Computed values

We ran rev-vdW-DF2 on AbA BcB CaC AbA BcB CaC AbA BcB-stacked 8-layer MoSe₂ (stacking listed bottom to top, anions in uppercase) (remark: not checked against measurements) and found that its spacing between the facing atomic planes of layers 7 and 8 (from the bottom) is 3.151 Å.